{"compound": "In(C3H4N2)3(H2O)3³⁺ (aq)", "system": "octahedral, singlet, ligand bound by 3 ring N, protonated at ring N ×3; ligand, in any protonation state: imidazole", "method": "ωB97M-V/SMD//B3LYP-D4 with no outer waters", "In partial atomic charge (IAO) [e]": 1.55, "mean intrinsic atomic orbital charge per imidazole ligand [e]": 0.31, "mean IAO partial charge on the H₂O ligands [e]": 0.18, "charge of the most positive hydrogen atom in the intrinsic atomic orbital basis [e]": 0.441}